Simulation summary

Within optB88-vdW on rev-vdW-DF2 geometries, an ordered monolayer of the phosphonic acid C4H11O3P (R-PO(OH)2 → RPO3* + H2, R = butyl) on clean aluminum (111) surface (molecules packed at 3.63 per nm², 1 to a cell) (remark: this kind of calculation missed its lab check; such changes were mostly too negative; noisy by about 0.05 eV; a thicker slab binds a little more weakly) is found to have an overlayer-induced change in work function ΔW of -1.09 eV.
Within RPBE, Ni3Si (space group Pm-3m) (L12 structure, in tension along [111], other stresses relaxed) (remark: not checked against measurements; in r2SCAN an instability sets in before the peak) is found to have an engineering tensile strain at peak stress of 22.5 %.
A surface O atom (bonded to Si, and to Si of the adsorbate; 0.4 Å below the adsorbate-free surface's top heavy atom) beside the adsorbed product of the step O-Si(OMe)3* + H2O → O-Si(OH)(OMe)2* + MeOH (earlier: Si(OMe)4 binds at O-H and loses OMe as MeOH) on a-SiO<sub>2</sub> functionalized with OH at 4.1 groups/nm² (surface coverage 0.69 nm⁻²) was studied in r²SCAN on r²SCAN+rVV10 geometries (remark: one small patch, and a learned potential made the glass; the surface is metastable, as it has a lower form; the product may have lower forms), where its net Bader charge of the oxygen atom in the ground state equals -1.62 e and its Bader charge on O in the core-hole state, including the charge of the hole equals -0.90 e.
the aqueous conversion of [Sn(C2H4NO2)2(OH)2] (distorted octahedral, singlet, ligand bound by 2 amine N and 2 carboxyl O) to [Sn(C2H4NO2)(C2H5NO2)(OH)3] (octahedral, singlet, ligand bound by 1 amine N and 2 carboxyl O, protonated at amine N) (balanced by liquid water; ligand, in any protonation state: glycinate) was studied in LC-ωPBE-D3(BJ)/SMD//B3LYP-D4 with no outer waters (remark: not checked against measurements), where its standard free energy change ΔG° at 25 °C equals 30.7 kJ/mol.
Within r²SCAN+rVV10, a free-standing (111) film of 6 cation layers cut from monoclinic (P21/c) Hf0.5Zr0.5O2 (Hf and Zr in alternate planes, bare, doped with 1 La for Hf and 1 interstitial H per 49 Å² cell, dopants in the second cation layer) (remark: not checked against measurements; the k-mesh can miss a band edge) is found to have an IP (surface near the dopants) of 6.64 eV, an ionization potential on the side away from the dopants of 6.67 eV, an E<sub>vac</sub> − E<sub>CBM</sub> at the surface near the dopants of 2.84 eV, an electron affinity (EA) at the face farther from the dopants of 2.87 eV and a calculated band gap (counting any surface states) of 3.80 eV.
Within PBEsol ΔSCF on r²SCAN+rVV10 geometries, a surface Si atom (bonded to H and 2 Si, and to O of the adsorbate; 0.1 Å above the adsorbate-free surface's top heavy atom) beside intact adsorbed OH on H–Si(100)(2×1) with one Si–H bond per dimer atom (surface coverage 0.85 nm⁻²) (remark: its lab check passed, but had no case like this; a bond of the surface opens) is found to have a Si 2p3/2 binding energy (referenced to the vacuum level of the adsorbate-free surface, calibrated to one measured line) of 104.92 eV and a Si 2p3/2 core-level shift with respect to the substrate line of 0.93 eV.
Oxygen-site nitrogen next to a vacancy on the oxygen sublattice (NO–VO) in MgO (q = 0, S = 1/2, approximately C_2v symmetry) was studied in DD-PBE0 on HSE06 geometries, where its total spin population on the Mg atoms equals 0.75 electrons, its total spin population on the N atoms equals 0.05 electrons and its total spin population on the O atoms equals 0.20 electrons.
Within r²SCAN, an O atom (neighbours Ga at 1.82 Å (which has 5 O), In at 2.19 Å (5 O), In at 2.23 Å (6 O), In at 2.58 Å (7 O); 2.36 Å from the defect) at an O vacancy with one H 2.4 Å away (charge -1; as H on metal; the missing O was bonded to 1 In and 2 Ga; the metals nearest to the vacant site are Ga at 1.3 Å, In at 1.9 Å, Ga at 2.2 Å, Ga at 3.6 Å and In at 3.6 Å) in amorphous In-Ga oxide (In:Ga = 1:1) (remark: not checked against measurements; a learned potential made the glass; metals trap two of the electrons, and in HSE06 such forms are almost never as stable as charge +1; without the cell's charged background, about 0.2 eV higher per unit of positive charge; with the core hole its sign may differ) is found to have an O 1s binding energy shift without final-state effects, relative to the O average in the defect-free film of -0.54 eV and a defect-induced initial-state shift in the O 1s binding energy of the same atom of -1.11 eV.
Within HSE06 on r²SCAN geometries, an In atom (bonded to 7 O; 3.90 Å from the defect) at an O vacancy (charge 0; the missing O was bonded to 4 In; nearest metals In at 1.8 Å, In at 1.9 Å, In at 2.4 Å, In at 2.5 Å and Ga at 3.5 Å) in non-crystalline In-Ga oxide of metal composition In:Ga = 2:1 (remark: such values missed their lab check, which had only other elements; a learned potential made the glass) is found to have a ¹¹⁵In NQCC (C_Q) of -254 MHz.
Within LAK on r²SCAN geometries, an In atom (bonded to 5 O at 2.03 to 2.36 Å) in amorphous indium gallium zinc oxide with an atomic ratio of In:Ga:Zn = 4:1:1 (pristine structure from quench run 6) (remark: such values missed their lab check, which had only other elements; a learned potential made the glass) is found to have a ¹¹⁵In NQCC (C_Q) of 276 MHz.
An O atom (neighbours Ga at 1.85 Å (which has 4 O), Zn at 2.10 Å (4 O), In at 2.22 Å (5 O), In at 2.25 Å (5 O)) in a-InGaZnO<sub>4</sub> at a low density of 5.24 g/cm³ (defect-free, melt-quenched sample 7, broadened by 1 eV, energy scale aligned to the experimental peak of ZnO) was studied in LAK with a full core hole on r²SCAN geometries (remark: not checked against measurements; a learned potential made the glass), where its O K-edge XANES peak height (absolute cross section, peak 1 of 4) equals 1.48 Mb, its σ<sub>peak</sub> (O K-edge, 2nd of 4 peaks) equals 0.64 Mb, its photoabsorption cross-section σ at the 3rd of 4 O K-edge peaks equals 0.63 Mb and its O K-edge XAS peak cross-section (peak 4 of 4) equals 0.59 Mb.
the gas-phase ligand exchange Ti(N(CH3)2)2Cl2 + Si2H6 → TiH(N(CH3)2)Cl2 + CH3N(CH3)SiH2SiH3 was studied in ωB97M-V//ωB97X-D3(BJ), where its Eckart-barrier tunneling enhancement factor at the highest saddle point at 100 °C equals 1, its Eckart-barrier tunneling enhancement factor at the highest saddle point at 200 °C equals 1, its Eckart-barrier tunneling enhancement factor at the highest saddle point at 300 °C equals 1 and its Eckart-barrier tunneling enhancement factor at the highest saddle point at 400 °C equals 1.
Within DD-r²SCAN, zirconium-site yttrium (YZr) in monoclinic ZrO<sub>2</sub> (space group P2<sub>1</sub>/c) (spin-polarized, total moment 2 μB at charge state +1 and 1 μB at charge state 0, not the lowest-energy structure but a metastable one at charge state +1) (remark: the same atoms are lower as another defect; from an extrapolated curve; such values missed their lab check) is found to have an E(q = +1, R<sub>eq</sub> of q = 0) − E(q = +1, R<sub>eq</sub> of q = +1) of 1.11 eV and a Huang–Rhys factor in charge state +1, starting from the geometry of charge state 0 of 28.
Within RPBE, interstitial O next to a vacancy of Li in Al3Li (space group Pm-3m) (remark: not checked against measurements; probably only metastable against splitting into two defects) is found to have a formation energy relative to the most stable O site in the extreme Al-rich limit, where a native defect has zero formation energy of 0.61 eV, a formation energy relative to the most stable O site in the extreme Li-rich limit, where a native defect has zero formation energy of 0.95 eV and a formation energy above that of the most favorable O site, for chemical potentials at the middle of their allowed range of 0.78 eV.
Within PBEsol at r²SCAN's lattice, aluminum-site carbon next to a vacancy on the aluminum sublattice (CAl–VAl) in α-Al<sub>2</sub>O<sub>3</sub> (charge +3, C3 symmetry, local vibrational mode: the highest of 2, 2-fold degenerate) (remark: its lab check passed, but had no case like this; the ground state's spin is unsure) is found to have a harmonic vibrational wavenumber of 1467 cm^-1.
Within HSE06-D3(BJ)//r²SCAN+rVV10, the reaction Ti(NMe2)4 → Ti(NMe2)3* + NMe2* (dissociative adsorption) on AlN(10-10) surface without adsorbates (0.93 nm² surface cell) (remark: r2SCAN+rVV10 missed its lab check on barriers; a lower path may exist; crowded by its periodic images) is found to have an E<sub>a</sub> from the adsorbed state of 1.11 eV, a ΔE‡ measured from the infinitely separated reactants of -4.00 eV and a reverse barrier of 1.32 eV.